Calculated properties

## hydroxylated monoclinic ZrO2(-111), with 4.5 bridging OH per nm², surface Zr atom (bonded to 6 O, and to N of the adsorbate; 1.5 Å below the adsorbate-free surface's top heavy atom; one of 2 alike) beside the adsorbed product of the step O-H* + Hf(NEtMe)4 → O-Hf(NEtMe)3* + HNEtMe, coverage 0.75 per nm²
PBEsol ΔSCF on r2SCAN+rVV10 geometries results
remark: its lab check passed, but had no case like this; the product may have lower forms; less sure for a transition metal in a compound
XPS chemical shift of Zr 3d5/2 from the substrate component: -0.04 eV